[r2SCAN] LaSnBO5 (P31), (11-21) surface (remark: may be polar): E_surf = 1.14 J/m2
[r2SCAN] Al₂InP₃ (#36): density = 3.28 g/cc, energy relative to the most stable decomposition products = 3 meV/atom, E_coh per atom = 3.91 eV atom⁻¹
[harmonic phonons (r²SCAN+U, with PBEsol+U's Born charges)] Cu₆LuNaO₈ (#200): lowest optical phonon frequency at Γ from r2SCAN+U (negative if imaginary) = 132 cm-1, r2SCAN+U maximum zone-center phonon frequency without the nonanalytic correction = 588 cm-1, lowest phonon frequency at cell-doubling wave vectors (r2SCAN+U, negative if imaginary) = 47 cm-1, imaginary soft-mode frequency from r2SCAN with a Hubbard U correction (most negative value, 0 if none) = 0 cm-1, maximum phonon frequency (r2SCAN+U) = 606 cm-1, average phonon frequency (r2SCAN+U) = 321 cm-1
[the Boltzmann equation for a metal (r²SCAN, scaled by Ziman's formula, with PBEsol's spin-orbit correction)] CdHf₂N (#194): ρ_ph(77 K) from Ziman's formula (r2SCAN, with any SOC correction) = 4.11 μΩ-cm
[r²SCAN+rVV10] MgZnSn2Sb4 (I-4), (101) surface (remark: may be polar): E_surf = 0.68 J/m2
[r2SCAN] Cu₂ZrSi₂ (#139): density = 6.40 g/cc, energy relative to the most stable decomposition products = -15 meV/atom, E_coh per atom = 5.06 eV atom⁻¹, total density of states (TDOS) at E_F = 0.20 per eV per atom
[r²SCAN, from the optical spectrum] Al₁₁Se₁₆ (#115): plasma frequency of the Drude term = 2.23 eV
[HSE06] Sr2GdBiO6 (P21/c): theoretical min. direct gap = 3.91 eV
[r²SCAN+rVV10] PdBa₂O₃ (#71): shear modulus of elasticity = 49 GPa, elastic modulus = 126 GPa
[r2SCAN] PtNi₄Np (#216): formation enthalpy = -0.33 eV atom⁻¹
[rev-vdW-DF2] Ba4HgO (Cmcm): net magnetic moment μ = 0.00 Bohr magnetons per atom
[r2SCAN] BaMn2As2 (P-3m1): bulk modulus B_0 = 53 GPa